Calculated properties

disilicon dinitride oxide, knocked-on nitrogen atom, sinoite structure, axes c < b < a, PKA bonded to 3 Si, 200-atom supercell, 0 K, recoil about 3° off [010] and 26° from the nearest bond direction, impact parameter 0.6 Å to the N atom 2.8 Å ahead, single trajectory at 27.1 eV PKA energy
functional: r2SCAN molecular dynamics
PE at 2.33 fs, referenced to the perfect lattice: 4.78 eV
PE at 3.51 fs, referenced to the perfect lattice: 10.72 eV
PE at 5.45 fs, referenced to the perfect lattice: 13.61 eV
PE at 8.03 fs, referenced to the perfect lattice: 8.26 eV
PE at 11.82 fs, referenced to the perfect lattice: 11.61 eV
PE at 17.12 fs, referenced to the perfect lattice: 14.56 eV

polar orthorhombic (Pca21) ZrO2 with Ga on 6.25% of the cation sites and compensating vacancies on 1.56% of the O sites, (001) film at +1% biaxial strain, one quasi-random Zr30Ga2O63 cell, uniform polarization reversal with the polar and spacer layers swapping roles
functional: PBEsol
remark: not checked against measurements
polarization switching barrier: 19.6 meV per formula unit
ΔE between final and initial polarization states, E_final − E_initial, with dopants kept on their original sites: 16.2 meV per formula unit
Ps = ΔP/2 along the c axis: 39.7 μC/cm²

noncrystalline SiO₂ with a mixed termination of Me3SiO (2.1 per nm²) and OH (2.1 per nm²), etch step (*O)3Si(OSi(CH3)3) + HF(g) + NH3(g) → (*O)3SiF + NH3(g) + Si(CH3)3(OH)(g) (HF replacing OSi(CH3)3, with NH3 as the proton's relay), Si site with initial Si-O bond lengths of 1.59, 1.61, 1.65 and 1.65 Å, cleavage of the 1.59 Å bond, 1.45 nm² surface cell
functional: r2SCAN+rVV10
remark: this method missed its lab check on barriers; one patch of a glass that a learned potential made; one site of one small amorphous model; the saddle covers only part of the step
barrier from an intermediate, ΔEa: 1.23 eV
E(TS) − E(separated reactants): -0.73 eV
reverse energy barrier ΔE‡ relative to an intermediate: 0.84 eV
overall reaction barrier, taken as the greatest climb from any state to a later one on the energy profile including desorption: 1.98 eV

first transition state in the aqueous oxidation of the Si-Ge bond of SiH(GeH3)2-GeH3 (a cluster model of SiGe) by H2O2 with HF, 3 further explicit waters, etchant at 1 mol/L, its parts already together, multistep oxidation; at this point: Si-O forms and 2 H transfers
functional: B3LYP-D4/C-PCM
Si–Ge_LG distance (LG: leaving group): 2.414 Å
imaginary frequency (absolute value): 51 cm⁻¹
incipient Si–O bond length: 1.858 Å
attack angle relative to the bond to the leaving group: 84 °

2H-MoSe₂:O (P63/mmc, [O] = 6.7×10²⁰ cm⁻³, 2.08% of Se sites), bulk layered compound, periodic impurities in the neutral charge state, lattice vectors from r2SCAN+rVV10 before doping, SOC off
functional: TASK on r2SCAN+rVV10 geometries
remark: the same calculation in HSE06 missed its lab check; other states lie between the host-like edges
theoretical Δ(EC − EV) on doping for the host-like band edges: -0.003 eV

amorphous 1:2:1 indium-gallium-zinc oxide, Zn atom (bonded to 4 O at 1.96 to 2.12 Å), defect-free quenched configuration #8
functional: HSE06 on r2SCAN geometries
remark: such values missed their lab check; a learned potential made the glass
C_Q (e²qQ/h) of ⁶⁷Zn: -21.7 MHz

hydroxylated monoclinic HfO2(-111), with 2.3 terminal OH and 2.3 bridging OH per nm², reaction O-H* + BBr3 → O-BBr2* + HBr (first ligand exchange), 1.31 nm² cell
functional: HSE06-D3(BJ)//r2SCAN+rVV10
theoretical thin-slab band gap including surface states before the reaction: 5.93 eV
slab HOMO energy vs. vacuum before reaction: -7.75 eV
position of the initial slab's lowest empty electronic state relative to E_vac: -1.82 eV
theoretical post-reaction bandgap of the thin slab with surface states included and any volatile product desorbed: 5.91 eV
vacuum-referenced highest occupied level of the reacted slab once any volatile product has desorbed: -7.78 eV
lowest unoccupied eigenvalue of the final-state slab (E_vac = 0, any gas-phase product removed): -1.87 eV

breaking of the W-O bond in a cluster model of WO₃, WO₂(OH)-OWO₂OH, on reaction with Cl⁻ in the aqueous phase, microsolvated by 3 extra waters, 1 mol/L etchant, metal binds the entering ligand first
functional: ωB97M-V/SMD//B3LYP-D4
remark: this method missed its lab check; rough, as its top isn't a saddle; the metal has fewer neighbors than in many solids, so may react far more easily than its film; the metal may hold too few waters; ωB97M-V's barriers on metals are below measured ones; forms with a further bridge, which can be much lower, were left out
gas-phase electronic contribution to the activation free energy at 25 °C: 31.2 kJ mol⁻¹
continuum solvation contribution to the Gibbs energy of activation at 25 °C: 16.4 kJ mol⁻¹
zero-point energy contribution to the Gibbs free energy of activation at 25 °C: -5.1 kJ mol⁻¹
thermal contribution to the activation enthalpy (excluding zero-point energy) at 25 °C: -1.4 kJ mol⁻¹
entropic barrier −TΔS‡ at 25 °C: 1.8 kJ mol⁻¹

monoclinic zirconium oxide, Ge at the Zr position neighboring Ta at the Zr position (Ge_Zr–Ta_Zr), charge +1, atom: Ge with 6 O at 1.86 to 2.17 Å, part of the defect
functional: r2SCAN ΔSCF
remark: such values missed their lab check
Ge 2p binding energy minus that of germanium substituting for zirconium in charge state 0: 0.16 eV
initial-state Ge 2p binding-energy shift with respect to the Ge_Zr defect with charge 0: 0.16 eV
Ge 2p XPS shift due to final-state effects (referenced to germanium substituting for zirconium in the 0 charge state): 0.00 eV

4H-carborundum, Cl at the C position neighboring Ti at the Si position (Cl_C–Ti_Si), 4H polytype, charge +1, spin 1, on the quasi-cubic site of C and the quasi-cubic site of Si, about Cs symmetry, nucleus: Si with 4 C at 1.89 to 1.90 Å and 1 Si at 2.62 Å, 5.75 Å from the atom with the most spin, mean of 2 alike
functional: DD-PBE0 on HSE06 geometries
remark: the ground state is unsure
integrated spin magnetization in the atom's Voronoi volume: 0.062 electrons

C vacancy (V_C) near the SiO₂/4H-SiC(11-20) interface, in 4H-SiC, 2.3 Å from interface 1, site coordinated by 4 Si
functional: TASK
remark: one site in one model; one charge is only metastable; the carrier is trapped on other atoms nearby; involves a charge that breaks a bond of the interface's own; the same calculation in HSE06 missed its lab check
ε(+2/+1) − E_VBM, 4H-SiC: -0.36 eV

the gas-phase oxidative addition Cu(acac) + SiH2Cl2 → Cu(SiH2Cl)(acac)Cl, acac: acetylacetonate
functional: ωB97M-V on a saddle from the learned potential OrbMol-v2
remark: not checked against measurements; DFT didn't confirm this saddle
relative electronic energy of the TS, triplet path, referenced to infinitely separated reactants: 165.2 kJ mol⁻¹

a-HfO₂-coated a-InGaZn₄O₇, Hf atom (bonded to 6 O at 1.98 to 2.15 Å; 2.5 Å from the defect's centre; 1.2 Å into the amorphous HfO2 from the interface) at an O vacancy with added H (charge +3; 1.0 Å into the amorphous HfO2 from the interface) in a stack
functional: HSE06
remark: one small model of the interface; includes a wider rearrangement of the stack; atoms move off their sites; the passivant doesn't stay bonded at the defect
IAO partial charge on Hf in the ground state: 1.49 e

A-lanthanum(III) oxide, Al at the La position neighboring Sr at the La position (Al_La–Sr_La), charge 0, spin 1/2, about C1 symmetry, nucleus: Sr with 6 O at 2.39 to 2.81 Å, part of the defect, 5.46 Å from the atom with the most spin
functional: HSE06
remark: a lower, rearranged state exists; the isotropic part lacks core polarization
isotropic ⁸⁷Sr hyperfine coupling constant: 0.23 MHz
dipolar hyperfine coupling constant T of ⁸⁷Sr (A∥ = a_iso + 2T): -0.06 MHz

α-AlF₃(01-12) at its sixfold-coordinated site, reaction Al(CH3COO)* + F* + CH3COOH(g) → Al(CH3COO)2* + HF(g) at a top Al atom (originally bonded to 6 F), lateral cell area of 1.92 nm²
functional: r2SCAN+rVV10
remark: not checked against measurements; a state may be metastable
energy change on ligand uptake: -0.42 eV

Si(111), with one OH on each top Si atom, ordered monolayer of the aminosilane C22H49NSi (O-H* + R-SiMe2(NMe2) → O-SiMe2R* + HNMe2, R = octadecyl)
functional: rev-vdW-DF2
remark: not checked against measurements; a small difference, which magnifies errors
reaction energy ΔEr per molecule inserted into the monolayer (from 2.23 to 2.61 molecules/nm², negative if downhill): -2.3 eV
reaction energy ΔEr per molecule inserted into the monolayer (from 2.61 to 3.13 molecules/nm², negative if downhill): 0.1 eV

the aqueous cleavage of the Y-O bond of Y(OH)2(H2O)-OY(OH)2(H2O) (a cluster model of Y2O3) by H2O2 (keeping its O-O bond), 3 further explicit waters, etchant at 1 mol/L, an alternative to the lowest path found, a path on which the metal first binds the new group
functional: r2SCAN-D4/SMD//B3LYP-D4
remark: this method missed its lab check; the metal has fewer neighbors than in many solids, so may react far more easily than its film; the metal may hold too few waters; ωB97M-V's barriers on metals are below measured ones; forms with a further bridge, which can be much lower, were left out
Gibbs free energy barrier at 25 °C (largest rise from the reactants or any preceding minimum): 42.7 kJ mol⁻¹

diamond-cubic germanium, Co at a substitutional site (Co_Ge), at the measured lattice, charge 0, spin 1/2, about C3v symmetry, nucleus: Ge with 1 Co at 2.38 Å and 3 Ge at 2.44 to 2.47 Å, 2.38 Å from the atom with the most spin, mean of 3 alike
functional: HSE06
remark: may be spin-contaminated; the isotropic part lacks core polarization
⁷³Ge principal hyperfine coupling constant of smallest magnitude: -0.36 MHz
⁷³Ge hyperfine principal value A2 (ordered by magnitude): -0.94 MHz
principal component of A(⁷³Ge) with the largest absolute value: 23.6 MHz

reaction AlH3(N(CH3)3)* → AlH2(N(CH3)3)* + H* on Al/Ni-terminated NiAl(110) precovered with 1.2 iPr-amd per nm², 1.64 nm² cell, iPr-amd: N,N'-diisopropylacetamidinate
functional: rev-vdW-DF2
remark: this method missed its lab check on clean surfaces' barriers; the clean surface's cell may differ in width
transition-state destabilisation relative to the clean surface, both energies referenced to the gas (positive = less stable): 0.37 eV

P42/mnm phase of SnO₂ in which iodine substitutes for 1.04% of the oxygen atoms (5.7×10²⁰ dopants per cm³), neutral dopants repeated periodically, r2SCAN lattice constants of the undoped host, site symmetry m (Cs), SOC neglected
functional: r2SCAN
remark: not checked against measurements; another form is close in energy, and other methods may prefer it
theoretical mean energy of the in-gap impurity band above the valence band maximum: 0.20 eV
theoretical lower edge of the impurity band (IB) in the bandgap relative to EV: 0.18 eV
theoretical upper edge of the in-gap impurity band relative to the VBM: 0.22 eV
occupancy of the in-gap impurity band: 100 %
degree of localisation on I of the impurity band in the gap: 34 %
percentage of the dopant-induced band in the gap residing on the atoms next to iodine: 2 %

Ga_Al near the Al₂O₃/In₀.₅Ga₀.₅As(001) heterointerface on the cation-terminated face, 3.3 Å into the amorphous Al2O3 from interface 2, the lower cation-terminated (001) face of In0.5Ga0.5As against Al2O3, at a site bonded to 5 O, Fermi level at the VBM of In0.5Ga0.5As, against α-Ga and fcc Al
functional: HSE06
remark: one site in one model; includes a wider rearrangement of the stack; a hybrid's energy for a metal is a doubtful reference; not checked against measurements
defect formation energy in charge state 0: 2.33 eV

SiH₃SiH₂ adsorbed on Si-terminated CoSi₂(111) precovered with 9.9 Cl per nm², simulation cell of 1.12 nm² in the surface plane
functional: rev-vdW-DF2
remark: the surface itself rearranges; the layer rearranges into a lower form than its reference; an adsorbed state may be short-lived; the layer has a lower arrangement that the search missed; may include a further rebuilding of the surface
adsorbate net charge from Bader charge analysis: 0.18 e
change in work function due to adsorption: -0.08 eV
wavenumber of the stiffest harmonic adsorbate mode: 2180 cm⁻¹

Si2Cl6 adsorbed on bare Ni(111), coverage 1.20 per nm², intact
functional: r2SCAN+rVV10
remark: this method missed its lab check; at best metastable, as a reacted form is lower in r2SCAN+rVV10
energy of adsorption, negative when adsorption is favorable: -0.77 eV

sapphire (aluminium oxide), Fe interstitial (Feᵢ), net spin moment: 0 μB for charge +2, 1 μB for charge +1, metastable defect configuration for charge +1
functional: r2SCAN
remark: the spin is unsure; a lower electronic state was found; a real capture probably passes through an excited state; such barriers missed their lab check, and real ones can be far lower
Marcus-theory energy barrier to electron capture, initial charge +2: 0.28 eV
classical thermal barrier for hole capture from the 1D configuration-coordinate model, starting charge state +1: 1.35 eV
Marcus barrier height for hole trapping at the defect with charge +1: 1.13 eV

layered hexagonal (held flat) AlN with Zn on 8.33% of the cation sites and Zr on 8.33% of the cation sites, clamped to the wurtzite phase's (0001) plane at -3% biaxial strain, one quasi-random Al40Zn4Zr4N48 cell
functional: PBEsol
remark: not checked against measurements
energy relative to the wz film: 546.8 meV per formula unit

amorphous Ga₂O₃ (a-Ga₂O₃), Ga atom (bonded to 4 O at 1.83 to 1.87 Å) (the higher in coupling of 2 such), defect-free quenched configuration #6
functional: HSE06 on r2SCAN geometries
remark: such values missed their lab check; a learned potential made the glass
⁷¹Ga QCC (C_Q): -12.6 MHz

a single Ni adatom on Ag(111) under 3% of biaxial tension
functional: transition-state theory on r2SCAN+rVV10
remark: not checked against measurements; only a scale, as the barrier is under 3 kT
surface-diffusion hop rate per path, lowest-barrier direction, 25 °C: 1.5e+11 s⁻¹
surface-diffusion hop rate per path, lowest-barrier direction, 100 °C: 2.5e+11 s⁻¹
surface-diffusion hop rate per path, lowest-barrier direction, 250 °C: 4.6e+11 s⁻¹
surface-diffusion hop rate per path, lowest-barrier direction, 400 °C: 6.5e+11 s⁻¹

bond-breaking step SiI₃N(CH₃)₂* → N(CH₃)₂* + SiI₃* on the Mo/Si-terminated (110) slab of tetragonal MoSi₂
functional: RPBE//rev-vdW-DF2
intrinsic activation energy of the surface step, from the adsorbed reactant: 1.26 eV
ETS − E(gas-phase reactant): 0.20 eV

molybdenum monocarbide (P-6m2), interstitial Ta (Taᵢ) diffusion
functional: RPBE on r2SCAN geometries
remark: not checked against measurements; a lower path may be missing
in-plane migration barrier, (001) plane: 3.96 eV
upper bound on the 3D migration barrier: 4.12 eV
formation energy of the highest transition state for Ta migration, referenced to bulk Ta: 12.09 eV
migration barrier for purely interstitial diffusion, without occupying a host lattice site: 3.53 eV

hexagonal boron nitride, C at the B position neighboring a B vacancy (C_B–V_B), at the measured lattice, charge 0, spin 1, about Cs symmetry, nucleus: N with 2 B at 1.39 to 1.41 Å, 2.73 Å from the atom with the most spin
functional: r2SCAN on HSE06 geometries
remark: not fully relaxed; in a test radical the isotropic part was over 25% off the all-electron value
¹⁴N isotropic hyperfine coupling constant: 58.5 MHz
dipolar hyperfine coupling T of ¹⁴N (A∥ = A_iso + 2T): 18.2 MHz

SiHMe3 adsorbed on hydroxylated bixbyite Y2O3(111), with 3.1 bridging OH per nm², molecular adsorbate, areal density 0.52 nm⁻²
functional: ωB97M-V//r2SCAN+rVV10
remark: not checked against measurements; at best metastable, as a reacted form is lower in r2SCAN+rVV10
energy of adsorption, negative when adsorption is favorable: -0.67 eV

unsupported (001) nanosheet comprising 6 cationic layers of orthorhombic Pca21-ZrO₂, polar direction c, 1×2 lateral cell, positive face capped with 2 OH⁻ and negative face with 2 H⁺, 2 La atoms on the Zr sublattice and 1 vacant O site per 53 Å² cell, dopants confined to the outermost cation layer of the positive-polarity face
functional: r2SCAN on r2SCAN+rVV10 geometries
remark: not checked against measurements; sensitive to the arrangement of H
doping-induced change in the vacuum level difference (positive polar surface minus negative polar surface): -0.32 eV